DFT results

Within PBEsol+DMFT, Co2PtCu2 [R-3m] is found to have a calculated band gap Eg of 0.00 eV.
rhombohedral AsS3Tl3 [#160] (-0.8% equibiaxial strain in (0001)) was studied in HSE06@PBE, where its calculated band gap Eg equals 1.27 eV.